At the optB88-vdW//r²SCAN+rVV10 level, the reaction Mo(C6H6)(C6H6·H)* + H2 → MoH(C6H6)* + C6H6·H2 on methylated amorphous SiO2 (a model of SiOCH), with 2.8 Si-CH3 and 1.4 OH per nm², carrying the product of O-H* + Mo(C6H6)2 → O-Mo(C6H6)(C6H6·H)* (1.45 nm² of surface per supercell) (remark: not checked against measurements; a lower path may exist; one patch of a glass that a learned potential made; the slab may have a lower form) shows a reaction barrier from the adsorbed state of 0.97 eV and a transition-state energy relative to the separated reactants of 0.88 eV.
According to transition-state theory on rev-vdW-DF2//r²SCAN+rVV10, the reaction Mo(CO)6 → Mo(CO)5* + CO* at a full inhibitor layer of thiophene (bound by thiophene → C4H3S* + ½ H2; 3.9 per nm²) on pristine TiN(100) (1.78 nm² surface unit cell, gas-phase pressure of 10 Pa) (remark: not checked against measurements; from a constrained structure, not a true saddle; its electronic state is in doubt; the final products' energy is unknown; the inhibitors move aside, over an unknown barrier; with estimated vibrations) has a log10 of the net turnover frequency in s⁻¹ at 150 °C, neglecting competing reactions of -30.2, a log10 of the net turnover frequency in s⁻¹ at 250 °C, neglecting competing reactions of -24.8 and a log10 of the net turnover frequency in s⁻¹ at 350 °C, neglecting competing reactions of -21.1.
According to r²SCAN+rVV10, an inhibitor layer of (3-aminopropyl)triethoxysilane (bound by APTES + H* → SiC7H18NO2* + C2H6O) on non-crystalline HfO₂ with 6.7 surface OH groups per square nanometer (1.19 nm² of surface per supercell) (remark: this method missed its lab check on layers' densities and losses; one patch of a glass that a learned potential made) has a saturated surface coverage, with filling stopped when sites run out or the energy gain per further molecule is more than 1.1 eV below that of the first of 1.7 molecules per nm².
According to transition-state theory on HSE06-D3(BJ)//r²SCAN+rVV10, the reaction Ge-H* + MoF6 → Ge-MoF5* + HF on Ge(100)-(2×1):H with one H per dimer atom (1.28 nm² surface unit cell, gas-phase pressure of 10 Pa) (remark: r2SCAN+rVV10 missed its lab check on sticking probabilities; an electron probably moves on adsorption; its electronic state is in doubt; the path was followed in a higher electronic state; with estimated vibrations) has a log10[k(250 °C)/s⁻¹] for the adsorbed precursor state reacting of -3.3.